First-principles data

r2SCAN+rVV10 run on MgSe(100)/trigonal Si3N4(10-10) stack finished: work of separation (WoS) = 1.40 J m-2, shortest interfacial contact distance = 1.99 angstrom, interfacial dipole = 0.467 eV
r2SCAN+rVV10 run on CoSi2(111)/Mg(0001) stack finished: work of separation (WoS) = 2.02 J m-2, shortest interfacial contact distance = 2.58 angstrom, ΔΦ (film relative to the substrate) = 1.35 eV
r2SCAN+rVV10 run on Cs2HgO2(001)/hexagonal BN(0001) stack finished: work of separation (WoS) = 0.252 J m-2, shortest interfacial contact distance = 3.41 angstrom, interfacial dipole = -0.175 eV
r2SCAN+rVV10 run on F-43m AlP(110) on Pm-3m BaSnO3(100) finished: work of separation (WoS) = 1.57 J m-2, shortest interfacial contact distance = 1.76 angstrom, interfacial dipole = 1.41 eV
r2SCAN+rVV10 run on hexagonal YSi2(10-10)/TaS2(0001) stack finished: work of separation (WoS) = 0.778 J m-2, shortest interfacial contact distance = 2.30 angstrom, ΔΦ (film relative to the substrate) = -1.56 eV
r2SCAN+rVV10 run on t-HfO2(001)/Ge2Sb2Te5(0001) stack, fit 2 finished: work of separation (WoS) = 0.325 J m-2, shortest interfacial contact distance = 3.28 angstrom, interfacial dipole = 0.185 eV
r2SCAN+rVV10 run on TlSe(110)/AlInAs2(100) [zincblende (110)] stack finished: work of separation (WoS) = 0.624 J m-2, shortest interfacial contact distance = 2.51 angstrom, interfacial dipole = -1.15 eV
r2SCAN+rVV10 run on P63mc CdSe(10-10) on Fdd2 Ag2O3(110) finished: work of separation (WoS) = 1.73 J m-2, shortest interfacial contact distance = 1.74 angstrom, interfacial dipole = -0.941 eV
r2SCAN+rVV10 run on Fm-3m Pb(100) on P21 HfZrO4(001) [ferroelectric hafnia (100)] (remark: this method failed a lab check: work of separation) finished: work of separation (WoS) = 0.466 J m-2
r2SCAN+rVV10 run on rhombohedral GeTe(11-20)/MgB4(101) stack finished: work of separation (WoS) = 1.56 J m-2, shortest interfacial contact distance = 2.09 angstrom, interfacial dipole = 1.67 eV
r2SCAN+rVV10 run on Ag(111)/MgNb2O6(010) stack, fit 3 (remark: this method failed a lab check: work of separation) finished: work of separation (WoS) = 0.703 J m-2
r2SCAN+rVV10 run on Hf(10-10)/PtGe2(101) stack, fit 3 finished: work of separation (WoS) = 3.99 J m-2, shortest interfacial contact distance = 2.59 angstrom, ΔΦ (film relative to the substrate) = -0.706 eV
r2SCAN+rVV10 run on Ta2N(0001)/Nb2AlC(0001) stack finished: work of separation (WoS) = 6.08 J m-2, shortest interfacial contact distance = 3.02 angstrom, ΔΦ (film relative to the substrate) = 0.0501 eV
r2SCAN+rVV10 run on I4/mmm Ba2SnO4(001) on F-43m SiC(110) finished: work of separation (WoS) = 1.15 J m-2, shortest interfacial contact distance = 1.64 angstrom, interfacial dipole = -4.02 eV
r2SCAN+rVV10 run on Zr(0001)/Zn2SiO4(12-3-1) stack, fit 3 (remark: this method failed a lab check: work of separation) finished: work of separation (WoS) = 2.84 J m-2
r2SCAN+rVV10 run on RbCaF3(110)/KHgF3(110) stack finished: work of separation (WoS) = 1.01 J m-2, shortest interfacial contact distance = 2.23 angstrom, interfacial dipole = -0.173 eV